Au2SiPSb in Amm2, No. 38
functional: DFT (PBEsol)
cell volume per atom: 21.2 Å³/atom

HgFeAl4S8 in F-43m, No. 216
functional: MACE-MPA-0 (machine-learned potential)
v_L (polycrystal): 5.768 km s⁻¹
shear sound speed (polycrystalline): 2.928 km s⁻¹
Θ_D (elastic): 365.9 K

Ti2Au3In3 in Amm2, No. 38
functional: DFT (r2SCAN)
remark: doubtful: it includes the strain energy of another functional's geometry
formation energy: -0.22 eV per atom

ZrSnS2Se2 in Pm
functional: r2SCAN+rVV10
remark: doubtful: it includes the strain energy of another functional's geometry
formation energy: -1.05 eV per atom

NbZrCrN3 in I4mm, No. 107
functional: DFT (PBE)
remark: not the ground state
near-Fermi-level density of states (DOS, window half-width ≈ 0.2 eV): 0.386 states/eV per atom
spin polarization P close to the Fermi level: -3.62 %

Zr4CN2 in I4/mmm, No. 139, +1% uniaxial strain along [110]
functional: PET-OMat-S (machine-learned potential)
cell volume per atom: 14.3 Å³/atom

In3BP4 in P-43m, No. 215
functional: DFT (PBEsol)
theoretical band gap: 0.45 eV

La2Pt3Pd3 in P-4m2, No. 115, +1% biaxial strain in the (100) plane
functional: PET-OMAD-S (machine-learned potential)
E(ε) − E(0): -4.018 meV per atom
average in-plane stress (tensile positive): -1.650 GPa

ordered Ge0.5Si0.5O2 in Cm, No. 8
functional: DFT (PBEsol)
effective mass of electrons: 0.65 mₑ

Ga4TeSeS2 in P3m1
functional: DFT-LDA
cell volume per atom: 23.1 Å³/atom

HfMo2N3 in P63/mmc, No. 194, +1% biaxial strain in the (11-20) plane
functional: DFT (PBE)
near-Fermi-level density of states (DOS, window half-width ≈ 0.4 eV): 0.348 states/eV per atom

Sc2Al3BN6 in P3m1, No. 156, on the lattice of Ga2Al3BN6
functional: hybrid DFT (HSE06)
theoretical minimum vertical band gap: 3.302 eV

Y2AgGa in P4/mmm, No. 123
functional: WC
near-Fermi-level density of states (DOS, window half-width ≈ 0.2 eV): 0.657 states/eV per atom
average Fermi velocity: 3.479 10⁵ m/s

Hf2TiNbN4 in Cmmm, No. 65, -0.5% biaxial strain in the (001) plane
functional: DFT (PBEsol)
near-Fermi-level density of states (DOS, window half-width ≈ 0.2 eV): 0.400 states/eV per atom
E(ε) − E(0): 1.118 meV per atom
average in-plane stress (tensile positive): -2.955 GPa

Pd2IrNiGe2 in P-6m2
functional: DFT (r2SCAN)
remark: doubtful: it includes the strain energy of another functional's geometry
formation energy: -0.24 eV per atom

NbSe2, free-standing 2D crystal
functional: GFN1-xTB (tight binding)
near-Fermi-level density of states (DOS, window half-width ≈ 0.2 eV): 1.600 states/eV per atom
average in-plane Young's modulus of the sheet: 4.20 N/m

ordered AgGa0.5In0.5Te2 in I-4, No. 82
functional: BLYP
remark: doubtful: it includes the strain energy of another functional's geometry
formation energy: -0.19 eV per atom

ordered Ga0.5Al0.5N in P3m1, No. 156
functional: DFT (PBE)
remark: doubtful: it includes the strain energy of another functional's geometry
formation energy: -0.84 eV per atom

ordered Ga0.75Al0.25As0.25Sb0.75 in P3m1, No. 156, -2% biaxial strain in the (10-10) plane
functional: DFT (PBEsol)
near-Fermi-level density of states (DOS, window half-width ≈ 0.2 eV): 0.035 states/eV per atom

ordered ZnSe0.5Te0.5 in P3m1, No. 156
functional: DFT (PBE)
orientationally averaged effective hole mass (harmonic average): 0.204 mₑ
G_VRH: 23.90 GPa
modulus of elasticity (Hill average): 61.75 GPa
energy relative to the R3m phase: 5.48 meV per atom
ν_H: 0.292

In2AlAsSb2 in Imm2, No. 44, at 4.5 GPa
functional: DFT (PBE)
cell volume per atom: 29.2 Å³/atom

B2 AlRh
functional: DFT (PBEsol)
theoretical band gap: 0.00 eV

ordered Mg0.5Cd0.25Zn0.25O in C2/m, No. 12
functional: HSE06+D3(BJ)-ATM
theoretical band gap: 2.41 eV

AgO in P42/mmc, No. 131
functional: DFT (PBE)
near-Fermi-level density of states (DOS, window half-width ≈ 0.2 eV): 0.439 states/eV per atom
average Fermi velocity: 3.573 10⁵ m/s